crystal, functional, result
C2H5 adsorbed on Al-terminated D023-ZrAl3(110), rev-vdW-DF2, "d(C_ads–Al_surf), shortest 2.02 angstrom; max. C-H bond length (adsorbate) 1.11 angstrom; length of the C–C bond in the adsorbed state 1.53 angstrom"
CC(O)CC(CF2)O on η2-CuAl(001) with mixed Al/Cu termination (cell axes ordered b < c < a), rev-vdW-DF2, "d(C_ads–Al_surf), shortest 1.94 angstrom; d(C_ads–Cu_surf), shortest 1.95 angstrom; d(O_ads–Al_surf), shortest 1.78 angstrom; longest intra-adsorbate C-C bond length 1.44 angstrom; length of the C–O bond in the adsorbed state 1.36 angstrom; length of the C–F bond in the adsorbed state 1.32 angstrom"